When ScZrTaV [Pmm2] (+2.25% biaxial strain in the (001) plane) is calculated with DFT-PBE, the calculated band gap is 0.00 eV.
When TiSiO4 [F-43m, cubic] is calculated with PBE0, the calculated band gap is 6.43 eV.